DFT results

Sn (100)/Ba$_{2}$ZnAs$_{2}$ (110), lattice match 2 | r²SCAN+rVV10 with HSE06 band edges (remark: this method failed a lab check: a barrier's change between two metals on one substrate) | electron barrier height: 0.723 eV | hole barrier height: 0.394 eV
MoTe$_{2}$/GaS vdW heterojunction | r²SCAN+rVV10 with HSE06 band edges | conduction band step from GaS to MoTe$_{2}$: -0.179 eV
Ca$_{4}$Bi$_{2}$O (001)/TiO$_{2}$ (100) (P4$_{2}$/mnm) heterojunction | r²SCAN+rVV10 with HSE06 band edges | valence band step from TiO$_{2}$ to Ca$_{4}$Bi$_{2}$O: 3.56 eV | conduction band step from TiO$_{2}$ to Ca$_{4}$Bi$_{2}$O: 1.11 eV
InGaO$_{3}$ (11$\bar{2}$0) grown on AgBr (110), lattice match 2 | r²SCAN+rVV10 | work of interfacial separation: 0.930 J m⁻² | shortest distance across the interface: 2.23 Å | interface dipole: -1.04 eV
BaAgSb (0001)/KDyS$_{2}$ (0001) heterojunction, lattice match 2 | r²SCAN+rVV10 with HSE06 band edges (remark: 4f levels left out) | valence band step from KDyS$_{2}$ to BaAgSb: 2.87 eV | conduction band step from KDyS$_{2}$ to BaAgSb: 0.0670 eV
PtIn$_{2}$ (110)/AlP (110) | r²SCAN+rVV10 with HSE06 band edges (remark: this method failed a lab check: a barrier's change between two metals on one substrate) | electron barrier height: 0.840 eV | hole barrier height: 1.43 eV
P63/mmc MnSb(10-10) on P-4m2 Ga2AsP(112) [zincblende (110)] | r²SCAN+rVV10 (remark: this method failed a lab check: work of separation) | work of interfacial separation: 1.16 J m⁻²
PtCoO$_{2}$ (0001)/K$_{3}$As (0001) | r²SCAN+rVV10 with HSE06 band edges (remark: this method failed a lab check: a barrier's change between two metals on one substrate) | electron barrier height: 0.382 eV | hole barrier height: 0.346 eV